Simulation summary

Cu₆Sn₂BiSb (P6̄m2, No. 187) | PET-OMAD-S (machine-learned potential) (remark: without LO-TO splitting) | highest-frequency Γ mode without LO–TO splitting: 197 cm^-1
Co₁₂Ag₃Pd (P6̄m2, No. 187) | EAM (force field) | average volume per atom: 13 Å^3/atom
BaFe2Ga5 (Immm) | SevenNet-l3i5 (machine-learned potential) (remark: doubtful: it relaxed to a cell whose proportions differ from the given one's by over 8%) | polycrystalline shear modulus in the Voigt-Reuss-Hill approximation: 17.52 GPa | VRH-averaged elastic modulus E: 46.16 GPa | Poisson's ratio from the Hill-averaged bulk and shear moduli: 0.317 | polycrystalline longitudinal elastic wave velocity v_l: 3.217 km s⁻¹ | shear sound speed (polycrystalline): 1.665 km s⁻¹ | Debye temperature from elastic constants: 205.7 K
Ca₃SeO₆ (R3̄, No. 148) | r2SCAN meta-GGA | Debye temperature from elastic constants: 551.4 K
Ca2BiInS5 (Cmc21), at 4 GPa | CHGNet 0.3.0 (machine-learned potential) | average volume per atom: 22 Å^3/atom
K₂TaAlO₆ (P4/mmm, No. 123), ordered P4/mmm structure with 33% unlike-atom pairs | TM (remark: doubtful: it includes the strain energy of another functional's geometry) | energy relative to the Fm3̄m ordering: 33.52 meV atom⁻¹
BiPb₂TaO₆ (I4/m, No. 87) | mTASK | hole effective mass m_h* harmonically averaged over directions: 0.423 m_0
ordered TiSi₀.₅Ge₀.₅O₄ (I4̄m2, No. 119) | MACE-MPA-0+D3(BJ) (machine-learned potential) | min. optical phonon freq. at Γ (imag. as negative): 108.8 cm^-1
MgNi₂Ga (Fm3̄m, No. 225), in the unit cell of MgPd₂Ga | GGA-PBEsol | D(E) averaged from about 0.2 eV below to about 0.2 eV above E_F: 0.714 states/eV per atom | mean carrier speed at the Fermi energy: 4.753 10⁵ m/s | polycrystalline shear modulus in the Voigt-Reuss-Hill approximation: 9.73 GPa | VRH-averaged elastic modulus E: 27.65 GPa | C11: 66.98 GPa | C12: 53.64 GPa
ordered Cs₀.₅Na₀.₅Br (P4/nmm, No. 129) | PBEsol+D3(BJ) | hole effective mass m_h* harmonically averaged over directions: 1.132 m_0
Ho₂CN₂O₂ (P3̄m1, No. 164), P = 10 GPa | r2SCAN meta-GGA (remark: doubtful) | hole effective mass m_h* harmonically averaged over directions: 2.592 m_0
CuAl (R3̄m, No. 166) | N12 | D(E) averaged from about 0.2 eV below to about 0.2 eV above E_F: 0.300 states/eV per atom | mean carrier speed at the Fermi energy: 9.605 10⁵ m/s | energy per atom referenced to the Cmcm structure: 51.36 meV atom⁻¹
NbHgI₄ (C2/m, No. 12) | vdW-DF-cx (remark: doubtful: it relaxed to a cell whose proportions differ from the given one's by over 8%) | average volume per atom: 34 Å^3/atom
NiIr₂Si₂ (P3̄m1, No. 164) | r2SCAN meta-GGA | bulk modulus B_0: 231 GPa
uranium trisilicide (Pm3̄m, No. 221), +1.5% (001) biaxial strain | r2SCAN meta-GGA | D(E) averaged from about 0.2 eV below to about 0.2 eV above E_F: 0.704 states/eV per atom | mean carrier speed at the Fermi energy: 4.381 10⁵ m/s | strain energy: 6.105 meV atom⁻¹ | average in-plane normal stress (+ tensile, − compressive): 3.824 GPa
WHfSiGe₃ (C2, No. 5) | r2SCAN meta-GGA | calculated VBM–CBM gap: 0.0 eV
Al₈C₂S₇O (Cm, No. 8), +1.5% (010) biaxial strain | HSE06 hybrid DFT | average volume per atom: 19 Å^3/atom
NaBaZnSb (F4̄3m, No. 216) | HSE06 hybrid DFT (remark: doubtful) | hole effective mass m_h* harmonically averaged over directions: 0.669 m_0
La₂RhIn₄Si₂ (I4/mmm, No. 139) | GGA-PBEsol | E_form: -0.5 eV/atom
Ti₂MnPt₂CoAl₂ (C222, No. 21), ordered, space group C222 | GGA-PBEsol | total magnetic moment per atom: 0.2 μ_B/atom
MnPd₂Ag (P4/mmm, No. 123), P = 16 GPa | PBEsol+SOC | D(E) averaged from about 0.2 eV below to about 0.2 eV above E_F: 0.311 states/eV per atom | max. atomic spin moment m_s: 3.792 μ_B | magnitude of the largest atomic orbital magnetic moment: 0.010 μ_B
ordered RbMg₀.₅Hg₀.₅F₃ (Fm3̄m, No. 225) | vdW-DF-cx | Poisson's ratio from the Hill-averaged bulk and shear moduli: 0.309 | polycrystalline longitudinal elastic wave velocity v_l: 4.242 km s⁻¹ | shear sound speed (polycrystalline): 2.232 km s⁻¹ | Debye temperature from elastic constants: 293.9 K
BaNaBiS3 (P21/m) | r2SCAN meta-GGA | average volume per atom: 27 Å^3/atom
In₂AgSb (Amm2, No. 38), in the unit cell of In₂AuSb | GGA-PBEsol | mean carrier speed at the Fermi energy: 8.490 10⁵ m/s
LiYBr₄ (P2/m, No. 10) | DFT-LDA (remark: doubtful) | conduction-band effective mass: 0.98 m_0
URh₂Si₂ (Fmmm, No. 69) | GGA-PBEsol | a: 5.607 angstrom | unit cell dimension b: 5.612 angstrom | cell parameter along the c axis: 9.981 angstrom | mass density: 10.57 g/cm³ | average nearest-neighbor distance ⟨d_NN⟩: 2.491 angstrom
Sc3FeO6 (Cmc21), spins ferromagnetic | LAK (remark: doubtful: it includes the strain energy of another functional's geometry) | E_form: -3.3 eV/atom
ordered PbS₀.₇₅Te₀.₂₅ (C2/m, No. 12), +0.75% [100] uniaxial strain | r2SCAN meta-GGA | average volume per atom: 29 Å^3/atom
Ga₂HfO₅ (Cmcm, No. 63) | SevenNet-l3i5 (machine-learned potential) (remark: without LO-TO splitting) | highest-frequency Γ mode without LO–TO splitting: 767 cm^-1
CeMnCuGe₂ (I4̄m2, No. 119) | MACE-MPA-0 (machine-learned potential) | average volume per atom: 18 Å^3/atom
C₁₄H₆Br₂O₂ (P1̄, No. 2), P = 4 GPa | HSE06+D3(BJ) (remark: doubtful) | conduction-band effective mass: 2.12 m_0
Pt₇Co (Fm3̄m, No. 225) | PBEsol+DMFT | maximum PM-phase persistent d-shell moment: 1.880 μ_B | maximum equal-time d-shell moment: 1.998 μ_B